Computed values

We ran r2SCAN+rVV10 on initially unpassivated TiN(100) with fluorine adsorbed to an areal density of 16.8 atoms/nm² (0.71 nm² surface cell) (remark: a rebuilt layer, which a real surface needn't reach; the slab may be too thin) and found that its mean net atomic charge (Bader) before modification, surface Ti that gains 1 added F neighbors is 1.83 e, its mean QTAIM (Bader) atomic charge of surface Ti in the modified surface, 1 added F attached is 2.01 e, its mean Ti–N back-bond length before modification, for back bonds that stay intact, surface Ti bonded to 1 of the added F is 2.102 Å and its mean interatomic distance along intact Ti–N back bonds in the modified surface, for surface Ti binding 1 added F is 2.112 Å.
When initially pristine α-MoO3(010) after substitution of 2 F for each of 5.4 O atoms per nm² (1.29 nm² surface cell) is calculated with r2SCAN+rVV10 (remark: a rebuilt layer, which a real surface needn't reach; the slab may be too thin), the average Bader charge before modification on lifted surface Mo bonded to 3 added F is 2.80 e, the mean Bader charge of lifted surface Mo bonded to 3 F from the added atoms, after modification is 2.86 e, the average length of the intact Mo–O back bonds before surface modification (lifted surface Mo bonded to 3 added F) is 1.965 Å and the mean interatomic distance r(Mo–O) in the modified structure for intact back bonds of outward-displaced surface Mo coordinated by 3 added F is 1.976 Å.
We ran r2SCAN+rVV10 on initially unpassivated AlN(10-10) with fluorine adsorbed to an areal density of 8.6 atoms/nm² (0.93 nm² surface cell) (remark: a rebuilt layer, which a real surface needn't reach) and found that its mean net atomic charge (Bader) before modification, surface Al that gains 1 added F neighbors is 2.47 e, its mean QTAIM (Bader) atomic charge of surface Al in the modified surface, 1 added F attached is 2.52 e, its mean Al–N back-bond length before modification, for back bonds that stay intact, surface Al bonded to 1 of the added F is 1.853 Å and its mean interatomic distance along intact Al–N back bonds in the modified surface, for surface Al binding 1 added F is 1.863 Å.
We ran r2SCAN+rVV10 on initially unpassivated RuAl(110) with oxygen adsorbed to an areal density of 23.9 atoms/nm² (1.00 nm² surface cell) (remark: a rebuilt layer, which a real surface needn't reach; r2SCAN+rVV10's magnetism here may be an artefact) and found that its mean net atomic charge (Bader) before modification, surface Ru that gains 1 added O neighbors is -1.83 e, its mean QTAIM (Bader) atomic charge of surface Ru in the modified surface, 1 added O attached is 0.18 e, its mean Ru–Al back-bond length before modification, for back bonds that stay intact, surface Ru bonded to 1 of the added O is 2.578 Å and its mean interatomic distance along intact Ru–Al back bonds in the modified surface, for surface Ru binding 1 added O is 2.886 Å.
When hydroxylated MgO(111), with 13.1 bridging OH per nm², after adsorbing 8.7 HF per nm² (0.92 nm² cell) is calculated with r2SCAN+rVV10 (remark: a rebuilt layer, which a real surface needn't reach), the average Bader charge before modification on lifted surface O bonded to 1 added H is -1.43 e and the mean Bader charge of lifted surface O bonded to 1 H from the added atoms, after modification is -1.23 e.
When Cl-adsorbed β-Si3N4(10-10) (9.1 atoms/nm² added to the pristine surface) (1.32 nm² surface cell) is calculated with r2SCAN+rVV10 (remark: a rebuilt layer, which a real surface needn't reach), the mean net atomic charge (Bader) before modification, surface Si that gains 1 added Cl neighbors is 3.12 e, the mean QTAIM (Bader) atomic charge of surface Si in the modified surface, 1 added Cl attached is 3.18 e, the mean Si–N back-bond length before modification, for back bonds that stay intact, surface Si bonded to 1 of the added Cl is 1.666 Å and the mean interatomic distance along intact Si–N back bonds in the modified surface, for surface Si binding 1 added Cl is 1.728 Å.
When Ge(100) slab with F surface coverage of 9.4 atoms per square nanometre, built from the bare p(2×2) surface with buckled dimers (1.28 nm² surface cell) is calculated with r2SCAN+rVV10 (remark: a rebuilt layer, which a real surface needn't reach), the mean net atomic charge (Bader) before modification, surface Ge that gains 1 added F neighbors is 0.07 e, the mean QTAIM (Bader) atomic charge of surface Ge in the modified surface, 1 added F attached is 0.74 e, the avg. Ge-Ge back bond length, surface before modification, intact bonds, surface Ge with 1 added F is 2.499 Å and the mean bond distance from surface Ge carrying 1 added F to its back-bonded Ge neighbours, intact bonds, after modification is 2.464 Å.
We ran r2SCAN+rVV10 on an otherwise bare NiSi(010) slab (Pnma, with b the smallest lattice parameter) carrying 3.5 Cl adatoms per nm² (1.13 nm² surface cell) (remark: the starting surface has a lower form) and found that its mean net atomic charge (Bader) before modification, surface Si that gains 1 added Cl neighbors is 0.28 e, its mean QTAIM (Bader) atomic charge of surface Si in the modified surface, 1 added Cl attached is 0.90 e, its bond distance before modification, averaged over the intact back bonds to the Ni and Si neighbors of surface Si that goes on to bind 1 added Cl is 2.349 Å and its ⟨d⟩ after modification (intact back bonds to Ni and Si, surface Si with 1 added Cl) is 2.394 Å.
When a rearranged form of amorphous InGaZnO4 with OH, after adsorbing 1.7 HCl per nm² (1.16 nm² cell) is calculated with r2SCAN+rVV10 (remark: a rebuilt layer, which a real surface needn't reach; one patch of a glass that a learned potential made), the mean net atomic charge (Bader) before modification, surface Ga that gains 1 added Cl neighbors is 1.94 e, the mean QTAIM (Bader) atomic charge of surface Ga in the modified surface, 1 added Cl attached is 1.91 e, the mean Ga–O back-bond length before modification, for back bonds that stay intact, surface Ga bonded to 1 of the added Cl is 1.842 Å and the mean interatomic distance along intact Ga–O back bonds in the modified surface, for surface Ga binding 1 added Cl is 1.858 Å.
We ran r2SCAN+rVV10 on initially bare amorphous Al2O3, after adsorbing 7.2 HCl per nm² (1.11 nm² cell) (remark: a rebuilt layer, which a real surface needn't reach; one patch of a glass that a learned potential made) and found that its average Bader charge before modification on lifted surface Al bonded to 3 added Cl is 2.57 e, its mean Bader charge of lifted surface Al bonded to 3 Cl from the added atoms, after modification is 2.50 e, its average length of the intact Al–O back bonds before surface modification (lifted surface Al bonded to 3 added Cl) is 1.681 Å and its mean interatomic distance r(Al–O) in the modified structure for intact back bonds of outward-displaced surface Al coordinated by 3 added Cl is 1.808 Å.
We ran r2SCAN+rVV10 on initially bare Ru(0001), after adsorbing 4.0 H per nm² (0.76 nm² cell) and found that its mean net atomic charge (Bader) before modification, surface Ru that gains 1 added H neighbors is -0.06 e, its mean QTAIM (Bader) atomic charge of surface Ru in the modified surface, 1 added H attached is 0.03 e, its avg. Ru-Ru back bond length, surface before modification, intact bonds, surface Ru with 1 added H is 2.656 Å and its mean bond distance from surface Ru carrying 1 added H to its back-bonded Ru neighbours, intact bonds, after modification is 2.662 Å.
We ran r2SCAN+rVV10 on OH/H2O-terminated GaN(0001) (3:1, one ligand on every top Ga) after HCl adsorption at 3.8 nm⁻² (1.05 nm² surface cell) (remark: a rebuilt layer, which a real surface needn't reach; the polar slab has an unscreened field; the starting surface has a lower form) and found that its mean net atomic charge (Bader) before modification, surface O that gains 1 added H neighbors is -1.26 e and its mean QTAIM (Bader) atomic charge of surface O in the modified surface, 1 added H attached is -1.27 e.
When hydroxyl-terminated m-HfO2 (-111), 2.3 terminal plus 2.3 bridging OH per nm², at a HCl coverage of 0.8 per nm² (1.31 nm² surface cell) is calculated with r2SCAN+rVV10, the mean net atomic charge (Bader) before modification, surface O that gains 1 added H neighbors is -1.25 e and the mean QTAIM (Bader) atomic charge of surface O in the modified surface, 1 added H attached is -1.24 e.
We ran r2SCAN+rVV10 on initially unpassivated NiAl(110) with sulfur adsorbed to an areal density of 13.0 atoms/nm² (0.92 nm² surface cell) (remark: a rebuilt layer, which a real surface needn't reach) and found that its mean net atomic charge (Bader) before modification, surface Al that gains 2 added S neighbors is 1.51 e, its mean QTAIM (Bader) atomic charge of surface Al in the modified surface, 2 added S attached is 1.99 e, its mean Al–Ni back-bond length before modification, for back bonds that stay intact, surface Al bonded to 2 of the added S is 2.504 Å and its mean interatomic distance along intact Al–Ni back bonds in the modified surface, for surface Al binding 2 added S is 2.620 Å.
We ran r2SCAN+rVV10 on Cl-covered Ag(111) at a coverage of 1.2 Cl atoms/nm², starting from the clean surface (0.86 nm² surface cell) and found that its mean net atomic charge (Bader) before modification, surface Ag that gains 1 added Cl neighbors is -0.02 e, its mean QTAIM (Bader) atomic charge of surface Ag in the modified surface, 1 added Cl attached is 0.12 e, its avg. Ag-Ag back bond length, surface before modification, intact bonds, surface Ag with 1 added Cl is 2.881 Å and its mean bond distance from surface Ag carrying 1 added Cl to its back-bonded Ag neighbours, intact bonds, after modification is 2.904 Å.
We ran r2SCAN+rVV10 on initially bare InP(110), after adsorbing 20.4 F per nm² (1.47 nm² cell) (remark: a rebuilt layer, which a real surface needn't reach) and found that its average Bader charge before modification on lifted surface P bonded to 3 added F is -0.82 e, its mean Bader charge of lifted surface P bonded to 3 F from the added atoms, after modification is 2.57 e, its average length of the intact P–In back bonds before surface modification (lifted surface P bonded to 3 added F) is 2.509 Å and its mean interatomic distance r(P–In) in the modified structure for intact back bonds of outward-displaced surface P coordinated by 3 added F is 2.696 Å.
We ran r2SCAN+rVV10 on structurally rearranged fluorine-bearing amorphous SiO2 that has adsorbed 4.1 HF molecules per square nanometer (1.45 nm² surface cell) (remark: a rebuilt layer, which a real surface needn't reach; one patch of a glass that a learned potential made) and found that its mean net atomic charge (Bader) before modification, surface Si that gains 1 added F neighbors is 3.37 e, its mean QTAIM (Bader) atomic charge of surface Si in the modified surface, 1 added F attached is 3.38 e, its mean Si–O back-bond length before modification, for back bonds that stay intact, surface Si bonded to 1 of the added F is 1.616 Å and its mean interatomic distance along intact Si–O back bonds in the modified surface, for surface Si binding 1 added F is 1.603 Å.
When Si(100) slab with Br surface coverage of 5.1 atoms per square nanometre, built from the bare p(2×2) surface with buckled dimers (1.18 nm² surface cell) is calculated with r2SCAN+rVV10, the mean net atomic charge (Bader) before modification, surface Si that gains 1 added Br neighbors is -0.02 e, the mean QTAIM (Bader) atomic charge of surface Si in the modified surface, 1 added Br attached is 0.63 e, the avg. Si-Si back bond length, surface before modification, intact bonds, surface Si with 1 added Br is 2.352 Å and the mean bond distance from surface Si carrying 1 added Br to its back-bonded Si neighbours, intact bonds, after modification is 2.376 Å.
When Cl-covered Mo(110) at a coverage of 14.3 Cl atoms/nm², starting from the clean surface (0.84 nm² surface cell) is calculated with r2SCAN+rVV10 (remark: a rebuilt layer, which a real surface needn't reach), the mean net atomic charge (Bader) before modification, surface Mo that gains 2 added Cl neighbors is -0.07 e, the mean QTAIM (Bader) atomic charge of surface Mo in the modified surface, 2 added Cl attached is 0.37 e, the avg. Mo-Mo back bond length, surface before modification, intact bonds, surface Mo with 2 added Cl is 2.694 Å and the mean bond distance from surface Mo carrying 2 added Cl to its back-bonded Mo neighbours, intact bonds, after modification is 2.727 Å.
We ran r2SCAN+rVV10 on Si0.5Ge0.5(100)-(2×1), with one H on each dimer atom, after adsorbing 3.3 HCl per nm² (1.23 nm² surface cell) (remark: a rebuilt layer, which a real surface needn't reach; one random arrangement of the alloy) and found that its mean net atomic charge (Bader) before modification, surface Ge that gains 1 added H neighbors is 0.14 e, its mean QTAIM (Bader) atomic charge of surface Ge in the modified surface, 1 added H attached is 0.54 e, its mean length of the intact back bonds to Ge, Si before the modification (surface Ge bonded to 1 H of the added atoms) is 2.424 Å and its mean length of the intact back bonds to Ge, Si after the modification (surface Ge bonded to 1 H of the added atoms) is 2.396 Å.
When initially bare bixbyite In2O3(111), after replacing 5.1 O per nm² by 2 F each (1.78 nm² cell) is calculated with r2SCAN+rVV10 (remark: a rebuilt layer, which a real surface needn't reach), the mean net atomic charge (Bader) before modification, surface In that gains 1 added F neighbors is 1.93 e, the mean QTAIM (Bader) atomic charge of surface In in the modified surface, 1 added F attached is 1.97 e, the mean In–O back-bond length before modification, for back bonds that stay intact, surface In bonded to 1 of the added F is 2.200 Å and the mean interatomic distance along intact In–O back bonds in the modified surface, for surface In binding 1 added F is 2.165 Å.
We ran r2SCAN+rVV10 on Cl-covered Ir(111) at a coverage of 15.7 Cl atoms/nm², starting from the clean surface (0.76 nm² surface cell) (remark: a rebuilt layer, which a real surface needn't reach) and found that its mean net atomic charge (Bader) before modification, surface Ir that gains 1 added Cl neighbors is -0.07 e, its mean QTAIM (Bader) atomic charge of surface Ir in the modified surface, 1 added Cl attached is 0.14 e, its avg. Ir-Ir back bond length, surface before modification, intact bonds, surface Ir with 1 added Cl is 2.697 Å and its mean bond distance from surface Ir carrying 1 added Cl to its back-bonded Ir neighbours, intact bonds, after modification is 2.688 Å.
When Cl-covered Al(110) at a coverage of 1.1 Cl atoms/nm², starting from the clean surface (0.90 nm² surface cell) is calculated with r2SCAN+rVV10, the mean net atomic charge (Bader) before modification, surface Al that gains 1 added Cl neighbors is -0.07 e, the mean QTAIM (Bader) atomic charge of surface Al in the modified surface, 1 added Cl attached is 0.80 e, the avg. Al-Al back bond length, surface before modification, intact bonds, surface Al with 1 added Cl is 2.790 Å and the mean bond distance from surface Al carrying 1 added Cl to its back-bonded Al neighbours, intact bonds, after modification is 2.850 Å.
When a rearranged form of hydroxylated hexagonal La2O3(0001), with OH, after adsorbing 5.0 HF per nm² (1.20 nm² cell) is calculated with r2SCAN+rVV10 (remark: a rebuilt layer, which a real surface needn't reach), the mean net atomic charge (Bader) before modification, surface La that gains 1 added F neighbors is 2.13 e, the mean QTAIM (Bader) atomic charge of surface La in the modified surface, 1 added F attached is 2.18 e, the mean La–O back-bond length before modification, for back bonds that stay intact, surface La bonded to 1 of the added F is 2.496 Å and the mean interatomic distance along intact La–O back bonds in the modified surface, for surface La binding 1 added F is 2.563 Å.